Computed values

Calculations on YbSiTe3 (R-3, no. 148) with r2SCAN+rVV10 yield a ΔHf of -0.8 eV/atom.